oxygen-deficient tetragonal ZrO2 (P42/nmc), 3.12% of O sites vacant with no charge compensation (epitaxially constrained to the polar phase's +2% biaxially strained (111) plane, in its own most stable orientation, Zr32O62 cell) was studied in r2SCAN+rVV10, where its mean Born effective charge of Zr equals 5.31 e and its mean Born effective charge of O equals -2.74 e.
An O atom (bonded to 3 In and 1 Zn at 2.08 to 2.34 Å) in amorphous phase of In-Ga-Zn-O with 10:1:1 cation stoichiometry (pristine, quenched model 3) was studied in LAK on r2SCAN geometries (remark: such values missed their lab check; a learned potential made the glass), where its quadrupole coupling C_Q of ¹⁷O equals 2.59 MHz.
Within PBE0-D3(BJ)//ωB97X-D3(BJ), the gas-phase ion-pair formation e⁻ + Rh(acac)(C2H4)2 → Rh(acac)(C2H4)⁻ + C2H4⁺ + e⁻ (acac: acetylacetonato) (remark: not checked against measurements) is found to have a thermochemical threshold energy at 0 K of 10.96 eV.
Within r²SCAN, amorphous indium gallium zinc oxide (In:Ga:Zn = 1:2:1 in atomic ratio) with interstitial oxygen (at a site where it rests at charge 0 as a peroxide ion, with O bonded to Ga at 1.91 Å, Zn at 1.94 Å, and O bonded to Ga at 1.87 Å, Fermi level at the conduction band minimum, against ½O2) (remark: a learned potential made the glass; not checked against measurements, and a related check on crystals missed; a single hole may be bound too weakly; one site in one model) is found to have a formation energy (charge -1) of -0.24 eV.
An O atom (bonded to 2 Ga and 1 Zn; 2.91 Å from the defect) at an O vacancy holding one H (charge -1; as H on metal; the missing O was bonded to 2 In and 2 Zn; nearest metals In at 1.7 Å, Zn at 1.8 Å, In at 2.1 Å, Zn at 2.3 Å and Ga at 3.4 Å) in low-density a-InGaZnO4 (ρ = 5.24 g/cm³) was studied in LAK on r2SCAN geometries (remark: such values missed their lab check; a learned potential made the glass; it may ionize in a larger cell; metals trap two of the electrons, and in HSE06 such forms are almost never as stable as charge +1; the sign means little, as η is near 1), where its quadrupole coupling C_Q of ¹⁷O equals 4.45 MHz.
the second intermediate in the cleavage of the B–N bond of the SiBN cluster model B(OH)2-NHSiH3 by HF2⁻ in aqueous solution (3 further explicit waters, etchant at 1 mol/L, associative path; at this point: adduct) was studied in B3LYP-D4/C-PCM, where its B-N distance (bond to the leaving group) equals 1.625 Å, its B-F distance (new bond) equals 1.436 Å and its angle between the new bond and the bond to the leaving group equals 105 degrees.
Within GGA-PBEsol, diffusion of interstitial Sn in GaAs (path: the lowest for long-range travel, charge +2) (remark: a rival form or path lies close; the same calculation in r2SCAN missed its lab check) is found to have a lowest principal value of the saddle's elastic dipole less the ground state's orientation average (positive if it expands the crystal) of -3.1 eV, a middle principal value of the saddle's elastic dipole less the ground state's orientation average (positive if it expands the crystal) of -1.5 eV and a highest principal value of the saddle's elastic dipole less the ground state's orientation average (positive if it expands the crystal) of 2.1 eV.
Within r2SCAN-D4/SMD//B3LYP-D4, the aqueous cleavage of the Si-O bond of Si(OSi(OH)3)(OH)2-OSi(OH)3 (a cluster model of SiO2) by F⁻ (3 further explicit waters, etchant at 1 mol/L, associative path) (remark: this method missed its lab check) is found to have a Gibbs energy of the reactant complex relative to the separated reactants (25 °C) of -24.7 kJ/mol, a Gibbs energy of the first transition state relative to the separated reactants (Si-F forms, 25 °C) of 19.2 kJ/mol, a Gibbs energy of the intermediate relative to the separated reactants (adduct, 25 °C) of -1.3 kJ/mol, a Gibbs energy of the second transition state relative to the separated reactants (Si-O breaks, 25 °C) of 31.7 kJ/mol and a Gibbs energy of the product complex relative to the separated reactants (25 °C) of -3.0 kJ/mol.
Within r2SCAN ΔSCF on r2SCAN+rVV10 geometries, an F atom (bonded to Hf; one of 4 alike) of intact adsorbed HfF4 on silanol-terminated SiO2 (α-cristobalite, (101) face) with 4.9 single ≡Si–OH sites per nm² (surface coverage 0.61 nm⁻²) (remark: not checked against measurements) is found to have a core-level F 1s binding-energy shift (relative to F bonded to Hf in gaseous HfF4) of -1.65 eV, an initial-state part of the F 1s shift (relative to F bonded to Hf in gaseous HfF4) of -0.89 eV and a final-state (screening) part of the F 1s shift (relative to F bonded to Hf in gaseous HfF4) of -0.76 eV.
(cyclopentadienyl)tris(dimethylamido)hafnium adsorbed on a full inhibitor layer of ethanol (bound by EtOH + OH* → C2H5O* + H2O; 5.9 per nm²) on amorphous HfO2 film surface with an areal OH density of 6.7/nm² (1.19 nm² surface unit cell) was studied in rev-vdW-DF2//r2SCAN+rVV10 (remark: not checked against measurements; one patch of a glass that a learned potential made), where its molecular adsorption energy (negative if bound) equals -0.70 eV.
the gas-phase reaction Y(iPr)3 → Y(iPr)2 + iPr was studied in PBE0-D3(BJ) (remark: not checked against measurements), where its bond dissociation enthalpy at 298 K equals 235.6 kJ/mol and its reaction entropy at 298 K and 1 bar equals 180 J/(mol K).
Within rev-vdW-DF2, the dissociation of adsorbed NH3 into adsorbed NH2 and H on Mo(110) with 1.1 preadsorbed ethylbenzene molecules per nm² (1.75 nm² cell, PhEt: ethylbenzene) (remark: this method missed its lab check on clean surfaces' barriers; the clean surface's cell may differ in width) is found to have an energy of the transition state less that on the clean surface, both relative to the gas of 0.10 eV.
Within r²SCAN, an In atom (bonded to 5 O at 2.08 to 2.13 Å) in amorphous phase of In-Ga-Zn-O with 1:1:2 cation stoichiometry (pristine, quenched model 2) (remark: such values missed their lab check, which had only other elements; a learned potential made the glass) is found to have a quadrupole coupling C_Q of ¹¹⁵In of 289 MHz and a field-gradient asymmetry η of 0.28.
Within PBE0-D3(BJ), gaseous [AlH2(OEt)]2 is found to have a Al-H distance (centre to ligand) of 1.587 Å, a shortest Al-O distance (centre to ligand) of 1.845 Å, a longest Al-O distance (centre to ligand) of 1.848 Å, an intrinsic atomic orbital charge on the central Al of 0.91 e, a Bader charge on the central Al of 2.37 e and a distance between the two central atoms of 2.796 Å.
A surface N atom (bonded to H and 3 Al; level with the adsorbate-free surface's top heavy atom) beside reacted H2O (split into OH (on Al) and H (on N)) on clean AlN(10-10) (surface coverage 1.08 nm⁻²) was studied in r2SCAN on r2SCAN+rVV10 geometries (remark: other products may be lower), where its Bader charge of N (ground state) equals -2.03 e and its Bader charge of N (with the core hole, counting its charge) equals -1.59 e.
the phosphorus–rhenium neutral-atom pair in isolation (Re → P (at rest), vs. E_lab, classical scattering on the repulsive part of V(r), lowest state found) was studied in scalar-relativistic r2SCAN (remark: not checked against measurements), where its nuclear stopping cross section (at 701 eV) equals 680 eV Å², its nuclear stopping cross section (at 2104 eV) equals 1270 eV Å², its nuclear stopping cross section (at 7012 eV) equals 2240 eV Å² and its nuclear stopping cross section (at 21035 eV) equals 3430 eV Å².
Within HSE06, an O atom (bonded to 3 Hf at 2.17 to 2.24 Å and 1 La at 2.50 Å; 0.8 Å into the amorphous HfO2 from the interface) in a stack of amorphous La2O3 on amorphous HfO2 (remark: one small model of the interface) is found to have an intrinsic-atomic-orbital (IAO) charge of O (ground state) of -0.77 e.
Within r2SCAN-D4//ωB97X-D3(BJ), the gas-phase ion-pair formation e⁻ + IrMeF2 → IrF2⁻ + CH3⁺ + e⁻ (remark: not checked against measurements) is found to have a thermochemical threshold energy at 0 K of 10.14 eV.
Within r²SCAN, HfO2:Ce (Pca2₁, Ce on 6.25% of cation sites) (film constrained in plane to the (111) net of the polar phase, biaxially strained by 0%, own lowest-energy orientation, alloy modeled by one Hf30Ce2O64 SQS) (remark: not checked against measurements) is found to have a shortest edge of the pseudocubic cell of 5.063 Å, a middle edge of the pseudocubic cell of 5.093 Å and a longest edge of the pseudocubic cell of 5.264 Å.
Within r2SCAN+rVV10, one CH4 molecule in amorphous hydrogenated silicon nitride (SiN:H) with 20 atomic percent hydrogen (simulation cell Si44N62H26) (at rest in the lowest-energy site of one cell, centered 2.72 Å from the nearest atom of the pristine glass, shortest H–H contact 2.21 Å) (remark: the glass is a bond-switching model) is found to have a Bader charge of the molecule of -0.01 e, a longest bond length in the molecule of 1.096 Å, a largest displacement of an atom of the glass of 0.02 Å and a strain energy of the glass of 0.00 eV.
Si,Ce-codoped polar orthorhombic ZrO2 (Pca2₁) with 6.25% Si and 6.25% Ce on the cation sites (stress-free, one Zr28Si2Ce2O64 SQS, monodomain, 1 = long axis, 3 = polarization direction with fluorite as the nonpolar reference) was studied in LDA (remark: not checked against measurements), where its elastic constant C44 equals 75 GPa, its elastic constant C55 equals 73 GPa and its elastic constant C66 equals 105 GPa.
The reaction RuO4 → RuO3* + O* at a full inhibitor layer of trichloro(propyl)silane (bound by Si(nPr)Cl3 → SiC3H7Cl* + 2 Cl*; 1.3 per nm²) on Ru (0001), bare (1.57 nm² surface unit cell) was studied in r2SCAN+rVV10 (remark: not checked against measurements; from a constrained structure, not a true saddle), where its transition-state energy (relative to the separated reactants) equals -4.99 eV and its shift of the transition-state energy by the inhibitor (inhibited less uninhibited surface, each at its best site) equals 0.27 eV.
the reaction Co(Me-amd)2* → Co(Me-amd)* + Me-amd* on Si-terminated CoSi2(111) (Me-amd: N,N'-dimethylacetamidinate) was studied in r2SCAN+rVV10//rev-vdW-DF2 (remark: the same calculation in rev-vdW-DF2 missed its lab check; may be bound too weakly, as this method favours another spin; no saddle, as the path falls straight to the products; the top lies below the separated reactants or products), where its energy of the proposed path's top above the adsorbed reactant equals -0.01 eV and its energy of the proposed path's top relative to the gas-phase reactant equals -4.22 eV.
Within PBEsol on HSE06 geometries, the Al–N complex (Al_Ga–N_i) in GaN (charge 0, spin 1/2, about C1 symmetry, nucleus: Ga with 4 N at 1.86 to 1.93 Å, 1.86 Å from the atom with the most spin) (remark: the isotropic part lacks core polarization) is found to have an isotropic ⁶⁹Ga hyperfine coupling a of -65.4 MHz and an axial ⁶⁹Ga hyperfine coupling b (A∥ = a + 2b) of 2.68 MHz.